{"formula": "wurtzite AlN", "case": "vacancy–yttrium complex (V_{Al}–Y_{Al}), charge -2, spin 1/2, about Cs symmetry, nucleus: Al with 5 N at 1.86 to 2.23 Å, 1.86 Å from the atom with the most spin", "xc": "DD-PBE0 on HSE06 geometries", "remark": "the isotropic part lacks core polarization", "²⁷Al isotropic hyperfine coupling constant [MHz]": -32.2, "²⁷Al anisotropic hyperfine constant b (A∥ = a + 2b) [MHz]": 0.80}
{"formula": "sapphire (Al2O3)", "case": "vacancy–hafnium complex (V_{O}–Hf_{Al}), charge -2, spin 1/2, about C1 symmetry, nucleus: Al with 3 O at 1.78 to 1.88 Å, 2.57 Å from the atom with the most spin", "xc": "r2SCAN on HSE06 geometries", "remark": "the isotropic part lacks core polarization", "²⁷Al isotropic hyperfine coupling constant [MHz]": 101, "²⁷Al anisotropic hyperfine constant b (A∥ = a + 2b) [MHz]": 5.76}